crystal & symmetry & system & functional & remark & result \\
\hline
pristine Ru(0001) & - & band of the symmetric C-H stretch of CH2 bonded to O and Ru (one mode per cell) at the reacting site after the step OMe* → H2C=O* + H* (earlier: OMe is adsorbed alone), 1.0 nm² cell & PBEsol & such values missed their lab check in r2SCAN+rVV10; the product may have lower forms & harmonic frequency 2894 cm⁻¹ \\
α-cristobalite SiO2(101) with 4.9 single silanols per nm² & - & band of the O-H stretch of OH bonded to Si (one mode per cell) at the reacting site before the step O-SiMe3* + InMe3 → O-InMe2* + SiMe4 (earlier: SiMe3(NMe2) binds at O-H and loses NMe2 as HNMe2), 1.6 nm² cell & r2SCAN+rVV10 & not checked against measurements & IR intensity per cell with the field normal to the surface 31 km/mol \\
fluorine-on-oxygen substitutional defect in InGaZnO$_4$ (amorphous, 3 K/ps cooling) & - & at an O site originally bonded to Zn at 1.98 Å, In at 2.15 Å, In at 2.17 Å, In at 2.19 Å & HISS & a learned potential made the glass; not checked against measurements; one site in one model & Fermi level, counted upwards from the conduction band minimum, at which the ion takes two electrons and parts into a neutral O vacancy and a distant ion (charge +1) 0.58 eV \\
In-Ga-Zn oxide (amorphous, 3:1:2 metal atomic ratio) & - & mean spectrum of 56 random O atoms, defect-free, 1 eV broadening, energy scale calibrated to ZnO's measured peak & r2SCAN with a full core hole & such values missed their lab check; a learned potential made the glass & oxygen K-edge XAS onset (0.25 Mb cross-section threshold) 531.70 eV; centre of gravity of the oxygen K-edge X-ray absorption spectrum over 528–548 eV 538.45 eV; photon energy hν of the single maximum in the O K-edge photoabsorption cross-section 534.0 eV \\
zinc-blende InP & F-43m & Hg on In's site, charge -1 & r2SCAN & - & mean QTAIM charge q(P) of 4 atoms 2.5 Å from the centre of the defect -0.71 e; mean QTAIM charge q(In) of 11 atoms 4.2 Å from the centre of the defect 0.82 e \\
gaseous MnCp(C2Me2)(CO) & - & name: (2-butyne)(carbonyl)(cyclopentadienyl)manganese & ωB97M-V//ωB97X-D3(BJ) & a ground state's spin is unsure & contribution of manganese 3d atomic orbitals to the molecular orbital that loses an electron on vertical ionization 62 %; contribution of carbon 2p atomic orbitals to the molecular orbital that loses an electron on vertical ionization 34 %; RMS radius of the orbital vacated by vertical ionization 1.6 angstrom \\
borophosphosilicate glass with three B and two P to 14 Si (modelled as Si28B6P4O75) & - & reaction P-O + CH3OH → P-OCH3 + H-O of one molecule with one P-O bond, at one 1.59 Å bond picked as typical, with the attacked P bonded to 4 O, and the leaving O to 1 P and 1 Si at an angle of 129° to the bond, at the transition state & r2SCAN+rVV10 & the glass is a bond-switching model; other bonds change too; the highest of 3 saddles; the H passes by way of another atom; a higher saddle may lie on the way & partial charge of the attacked phosphorus from Bader analysis 3.79 e; leaving O Bader charge -1.53 e; Bader charge of the molecule-derived O -1.36 e; q$_{Bader}$(transferred H) 0.67 e \\
gas-phase ligand exchange Rh(EtCp)(chd) + AlCl3 → Rh(chd)Cl + Al(EtCp)Cl2 & - & chd: 1,3-cyclohexadiene & r2SCAN-D4//ωB97X-D3(BJ) & not checked against measurements & TS enthalpy at 298 K relative to separated reactants (singlet pathway, step 1 of 2) -25.9 kJ mol⁻¹ \\
gaseous TeCl2 & - & name: tellurium dichloride & binary-encounter-Bethe (BEB) theory on G0W0 levels//ωB97X-D3(BJ) & not checked against measurements & electron energy at which the ionization cross section peaks 61 eV \\
hydroxylated α-Al$_2$O$_3$(0001) (5.1 nm⁻² terminal OH, 5.1 nm⁻² bridging OH) & - & etch step *Al + *OH + HCl(g) → *Al-Cl + H2O(g) (HCl turning OH into H2O), 1.37 nm² cell & r2SCAN+rVV10 & - & ΔZPE of reaction (isolated reactants to isolated products) 0.06 eV \\
reaction Ru(EtCp)2* → Ru(cyclo[C(CHCH3)CHCHCHCH])(EtCp)* + H* on Al-terminated RuAl(100) precovered with 14.9 Al per nm² & - & 1.61 nm² cell & harmonic transition-state theory on optB88-vdW//rev-vdW-DF2 & the same calculation in rev-vdW-DF2 missed its lab check on clean surfaces' barriers; the barrier may be too high, as the path starts above the reactants' lowest state; the layer is metastable; only an estimate, as no saddle converged; may be too fast, as any rise to the separated fragments isn't counted & log10(k$_f$/s⁻¹) at 200 °C -6.3; log10(k$_f$/s⁻¹) at 300 °C -2.9; log10(k$_f$/s⁻¹) at 400 °C -0.6; log10 of the reaction probability per incident gas molecule at 300 °C -10.9 \\
amorphous In-Ga-O with In:Ga = 3:1 & - & O atom (bonded to 4 In; 2.64 Å from the defect) at interstitial H (charge -1; as H on metal; nearest metals In at 1.8 Å, In at 1.9 Å, In at 3.0 Å, In at 3.1 Å and In at 3.1 Å) & HSE06 on r2SCAN geometries & such values missed their lab check; a learned potential made the glass; usually not the lowest form at this charge & ¹⁷O quadrupole coupling constant (C_Q) -2.59 MHz \\
AlSb & No. 216 & coherent twin interface on the (111) plane, a rotation twin, repeated every 36 Å & TASK on r2SCAN geometries & not checked against measurements & calculated band gap of the unfaulted crystal 2.155 eV \\
bare zinc-blende ZnS(110) & - & intact adsorbed pyridine, coverage 0.82 per nm² & r2SCAN on r2SCAN+rVV10 geometries & - & ΔE$_{vac}$ relative to the adsorbate-free surface -1.15 eV \\
amorphous Ga-Zn oxide (Ga:Zn = 1:2) & - & O atom (bonded to 1 Ga and 2 Zn at 1.82 to 1.96 Å) (the higher in coupling of 2 such), defect-free, quenched sample 5 & r2SCAN with semicore states & such values missed their lab check; a learned potential made the glass & ¹⁷O quadrupole coupling constant (C_Q) 5.01 MHz \\
gaseous ScEt3 & - & name: triethylscandium & ωB97X-D3(BJ) & - & vibrational zero-point energy 5.148 eV \\